First-principles data

VGdF6 (Fm-3m), 155Gd Mössbauer spectrum | r2SCAN | isomer shift against a source in SmPd3 (Gd): 0.61 mm/s | quadrupole coupling (Gd): 0.16 mm/s | field gradient Vzz (Gd): 0.36 ×10²¹ V/m² | field gradient's asymmetry (Gd): 0.00
Gd2Co2Hg (Cmmm), 155Gd Mössbauer spectrum | r2SCAN | isomer shift against a source in SmPd3 (Gd): 0.21 mm/s | quadrupole coupling (Gd): -3.42 mm/s | field gradient Vzz (Gd): -7.77 ×10²¹ V/m² | field gradient's asymmetry (Gd): 0.43
FrGdHgSe3 (Cmcm), 155Gd Mössbauer spectrum | r2SCAN+rVV10 | isomer shift against a source in SmPd3 (Gd): 0.55 mm/s | quadrupole coupling (Gd): 3.10 mm/s | field gradient Vzz (Gd): 7.05 ×10²¹ V/m² | field gradient's asymmetry (Gd): 0.19
lanthanum gadolinium oxide (Pnma), 155Gd Mössbauer spectrum | r2SCAN | isomer shift against a source in SmPd3 (Gd): 0.45 mm/s | quadrupole coupling (Gd): 4.00 mm/s | field gradient Vzz (Gd): 9.09 ×10²¹ V/m² | field gradient's asymmetry (Gd): 0.63
Fe2GdGe2 (I4/mmm), 155Gd Mössbauer spectrum | r2SCAN | isomer shift against a source in SmPd3 (Gd): 0.57 mm/s | quadrupole coupling (Gd): -0.83 mm/s | field gradient Vzz (Gd): -1.89 ×10²¹ V/m² | field gradient's asymmetry (Gd): 0.00
Cu2GdGe2 (I4/mmm), 155Gd Mössbauer spectrum | r2SCAN | isomer shift against a source in SmPd3 (Gd): 0.65 mm/s | quadrupole coupling (Gd): 1.23 mm/s | field gradient Vzz (Gd): 2.80 ×10²¹ V/m² | field gradient's asymmetry (Gd): 0.00
GdBa2O4 (I4/mmm), 155Gd Mössbauer spectrum | r2SCAN | isomer shift against a source in SmPd3 (Gd): 0.07 mm/s | quadrupole coupling (Gd): 3.20 mm/s | field gradient Vzz (Gd): 7.28 ×10²¹ V/m² | field gradient's asymmetry (Gd): 0.00
Tl2GdP2S7 (C2/m), 155Gd Mössbauer spectrum | r2SCAN+rVV10 | isomer shift against a source in SmPd3 (Gd): 0.57 mm/s | quadrupole coupling (Gd): -6.31 mm/s | field gradient Vzz (Gd): -14.3 ×10²¹ V/m² | field gradient's asymmetry (Gd): 0.38
GdRh5 (P6/mmm), 155Gd Mössbauer spectrum | r2SCAN | isomer shift against a source in SmPd3 (Gd): 0.39 mm/s | quadrupole coupling (Gd): 5.72 mm/s | field gradient Vzz (Gd): 13.0 ×10²¹ V/m² | field gradient's asymmetry (Gd): 0.00
TlGd (P4/mmm), 155Gd Mössbauer spectrum | r2SCAN | isomer shift against a source in SmPd3 (Gd): 0.42 mm/s | quadrupole coupling (Gd): 0.54 mm/s | field gradient Vzz (Gd): 1.24 ×10²¹ V/m² | field gradient's asymmetry (Gd): 0.00
AgGdSrTe3 (Cmcm), 155Gd Mössbauer spectrum | r2SCAN+rVV10 | isomer shift against a source in SmPd3 (Gd): 0.58 mm/s | quadrupole coupling (Gd): 1.66 mm/s | field gradient Vzz (Gd): 3.76 ×10²¹ V/m² | field gradient's asymmetry (Gd): 0.63
FeNiGdBaO5 (P4mm), 155Gd Mössbauer spectrum | r2SCAN | isomer shift against a source in SmPd3 (Gd): 0.55 mm/s | quadrupole coupling (Gd): -0.75 mm/s | field gradient Vzz (Gd): -1.70 ×10²¹ V/m² | field gradient's asymmetry (Gd): 0.03
NiGdRbO3 (Cmcm), 155Gd Mössbauer spectrum | r2SCAN | isomer shift against a source in SmPd3 (Gd): 0.49 mm/s | quadrupole coupling (Gd): 9.22 mm/s | field gradient Vzz (Gd): 20.9 ×10²¹ V/m² | field gradient's asymmetry (Gd): 0.53
GdSbO2Br2 (P4mm), 155Gd Mössbauer spectrum | r2SCAN+rVV10 | isomer shift against a source in SmPd3 (Gd): 0.52 mm/s | quadrupole coupling (Gd): 4.21 mm/s | field gradient Vzz (Gd): 9.57 ×10²¹ V/m² | field gradient's asymmetry (Gd): 0.00
VGdOSe2 (C2/m), 155Gd Mössbauer spectrum | r2SCAN | isomer shift against a source in SmPd3 (Gd): 0.60 mm/s | quadrupole coupling (Gd): 7.86 mm/s | field gradient Vzz (Gd): 17.9 ×10²¹ V/m² | field gradient's asymmetry (Gd): 0.35
BaGdAuS3 (Cmcm), 155Gd Mössbauer spectrum | r2SCAN | isomer shift against a source in SmPd3 (Gd): 0.58 mm/s | quadrupole coupling (Gd): 2.68 mm/s | field gradient Vzz (Gd): 6.08 ×10²¹ V/m² | field gradient's asymmetry (Gd): 0.13